| Compound | Space group | Functional | Result |
|---|---|---|---|
| HfTiF6 | R-3m | r2SCAN+U | electron eff. mass (ab plane) 2.2 m_e; m_e* along c 2.4 m_e |
| Y2MgFeC | P4/mmm | DFT-r2SCAN | single-crystal elastic constant C11 180 GPa; single-crystal elastic constant C12 19.5 GPa; single-crystal elastic constant C13 34.1 GPa; single-crystal elastic constant C33 196 GPa; single-crystal elastic constant C44 51.6 GPa; single-crystal elastic constant C66 20.7 GPa |
| C6H18Cl2CoN18O4 | P1 | r2SCAN+rVV10 | electric field gradient V_zz at Co -11.0 ×10²¹ V/m²; cobalt electric field gradient (EFG) asymmetry parameter 0.17; size of the Co NMR quadrupolar coupling C_Q 112 MHz; maximum cobalt nuclear quadrupole resonance (NQR) frequency 24.0 MHz |
| Pd3Ag4Au2 | C2/m | DFT-r2SCAN | atomic volume 16.5 Å3/atom |